r2SCAN run on Na8Tl7Ni8ScF48 (space group P312), (0001) surface (remark: may be polar) finished: surface energy σ = 0.48 J/m^2
r2SCAN+U run on SrV3O7 (space group Pmmn), (1 2 1) surface finished: surface energy σ = 0.83 J/m^2
r2SCAN+rVV10 run on ScSb15Br48 (space group Cm), (010) surface finished: surface energy σ = 0.22 J/m^2
r2SCAN run on IrB3 (space group P6_3/mmc), (20-21) surface finished: surface energy σ = 1.77 J/m^2